{"formula": "capacitor at V = 0 (film: wurtzite Al0.67Sc0.33N (0001), both electrodes: TiN (111) with Ti termination)", "case": "8 cation layers, zigzag-chain ordered alloy, rock-salt TiN lattice-matched to the film, abrupt monodomain, interfacial electrode metal plane at the top interface substituted by Ru, polarization directed away from the top interface", "xc": "r2SCAN+rVV10", "remark": "not checked against measurements; the electrode is strained by up to 5.6%; an electrode reconstructed", "bulk-normalized out-of-plane polarization at the film's midplane [%]": 100}
{"formula": "reaction Ni(EtCp)2(g) + 37/2 O2(g) → Ni(s) + 14 CO2(g) + 9 H2O(g)", "xc": "RPBE//rev-vdW-DF2", "remark": "this method missed its lab check, putting depositions too far uphill", "reaction energy from total electronic energies [eV]": -76.09, "reaction free energy ΔG(T = 200 °C, p_i = 1 bar for each gas) [eV]": -77.50, "reaction free energy ΔG(T = 300 °C, p_i = 1 bar for each gas) [eV]": -77.88, "reaction free energy ΔG(T = 400 °C, p_i = 1 bar for each gas) [eV]": -78.28}
{"formula": "sublimation 1/2 Ga2(C3H7S)6(s) → GaC9H21S3(g) (C3H7S has SMILES CC(C)[S-])", "case": "molecular crystal, space group P-1, Z = 1 per primitive cell, hypothetical packing taken from the Al analogue, ordered model of a disordered crystal", "xc": "r2SCAN+rVV10//rev-vdW-DF2", "remark": "the same calculation in rev-vdW-DF2 missed its lab check on differences between like compounds", "ΔH_subl at T = 298 K [kJ/mol]": 143.6}
{"formula": "amorphous InGaZnO_x (In/Ga/Zn molar ratio 3/1/1)", "case": "In atom (bonded to 5 O; 3.24 Å from the defect) at an O vacancy (charge +2; the missing O was bonded to 1 In, 1 Ga and 1 Zn; nearest metals In at 2.1 Å, Ga at 2.1 Å, Zn at 2.4 Å, In at 3.2 Å and Ga at 3.3 Å)", "xc": "DFT-r2SCAN", "remark": "such values missed their lab check, which had only other elements; a learned potential made the glass", "¹¹⁵In NMR quadrupolar coupling parameter C_Q [MHz]": -145, "EFG tensor asymmetry": 0.85}
{"formula": "hydroxylated monoclinic HfO2(-111), with 2.3 terminal OH, 2.3 bridging OH and 2.3 H2O per nm²", "case": "Hf atom (bonded to 4 N, and to O of the surface) of intact adsorbed Hf(NMe2)4, coverage 0.76 per nm²", "xc": "r2SCAN+rVV10", "remark": "at best metastable, as a reacted form is lower; a bond of the surface opens", "d_min(Hf–N) [Å]": 2.04, "d_max(Hf–N) [Å]": 2.23, "d(Hf–O_surf) [Å]": 2.34, "perpendicular height above the outermost heavy atom of the adsorbate-free substrate [Å]": 1.5}
{"formula": "alpha-aluminum oxide", "case": "zinc–zinc complex (Zn_Al–Zn_Al), charge -1, spin 1/2, about C1 symmetry, nucleus: Al with 6 O at 1.86 to 1.97 Å, 1.86 Å from the atom with the most spin", "xc": "DD-PBE0 on HSE06 geometries", "remark": "HSE06, which gave the structure, may spread the hole too far; the isotropic part lacks core polarization", "²⁷Al isotropic hyperfine coupling constant [MHz]": -15.0, "²⁷Al anisotropic hyperfine constant b (A∥ = a + 2b) [MHz]": 0.74}
{"formula": "Al4Sb3As", "sg": "P-43m", "case": "O on As's site, an ordered alloy", "xc": "r2SCAN+rVV10", "d_NN(O–Al) at q = -1 [Å]": 1.85, "oxygen displacement from the lattice site in the -1 charge state [Å]": 0.89}
{"formula": "the reaction Ir(CH2CHCH2)(CO)3* → Ir(CH2CHCH2)(CO)2* + CO* on Ir(211) precovered with 7.7 CO per nm²", "case": "1.82 nm² cell", "xc": "harmonic transition-state theory on r2SCAN+rVV10//rev-vdW-DF2", "remark": "the same calculation in rev-vdW-DF2 missed its lab check on clean surfaces' barriers; an adsorbed state may be short-lived; it may split as it lands; may be too fast, as any rise to the separated fragments isn't counted", "log10(k_f/s⁻¹) at 200 °C": 12.3, "log10(k_f/s⁻¹) at 300 °C": 12.4, "log10(k_f/s⁻¹) at 400 °C": 12.5}
{"formula": "the gas-phase silylation Co(CH2CHCH2)(CO)3 + SiHCl3 → Co(SiCl3)(CO)3 + CH3CHCH2", "xc": "PBE0-D3(BJ)//ωB97X-D3(BJ)", "remark": "not checked against measurements; part of the path wasn't followed, so the barrier may be higher", "enthalpy barrier at 298 K with respect to the free reactants on the singlet potential energy surface [kJ/mol]": 65.8}
{"formula": "O interstitial (O_i) near the interface, o-Hf0.5Zr0.5O2(100) on a-SiO2", "case": "4.8 Å into the amorphous SiO2 from interface 1, bonded to 2 Si at charge 0, bonded to 2 Si at charge -2, Fermi level at the VBM of orthorhombic Hf0.5Zr0.5O2, against O2 molecules", "xc": "DFT-HSE06", "remark": "one site in one model; the defect moves or rebonds away from this site; not checked against measurements", "formation energy of the 0 charge state [eV]": 1.84}
{"formula": "CO adsorbed on the clean Re(0001) surface", "case": "associative (non-dissociative) adsorption at 0.95 nm⁻²", "xc": "r2SCAN+rVV10", "remark": "this method missed its lab check", "binding energy to the surface (negative if bound) [eV]": -2.16}
{"formula": "a-InGaO (In:Ga = 1:2)", "case": "O atom (neighbours Ga at 1.82 Å (which has 4 O), Ga at 1.89 Å (5 O), Ga at 1.99 Å (5 O); 2.56 Å from the defect) at interstitial H (charge -1; as H on metal; nearest metals Ga at 1.5 Å, Ga at 2.5 Å, Ga at 3.0 Å, Ga at 3.1 Å and Ga at 3.3 Å)", "xc": "HSE06 on r2SCAN geometries", "remark": "such values missed their lab check; a learned potential made the glass; usually not the lowest form at this charge", "¹⁷O quadrupolar coupling constant C_Q [MHz]": 4.49, "EFG tensor asymmetry": 0.30}